Computed values

LaRu2SiAs(100) slab (I4mm), t_film = 6.3 Å / DFT-r2SCAN / average nearest-neighbor distance ⟨dNN⟩: 2.495 angstrom / distance between the top and bottom atomic planes of the slab: 4.458 angstrom / minimum nearest-neighbour distance: 2.272 angstrom
CoTeI (Pmmn), sheet, 2-layer slab / r2SCAN+rVV10 / average nearest-neighbor distance ⟨dNN⟩: 2.549 angstrom / vertical distance between the top and bottom atoms: 14.20 angstrom / mean interlayer spacing ⟨d⟩: 8.347 angstrom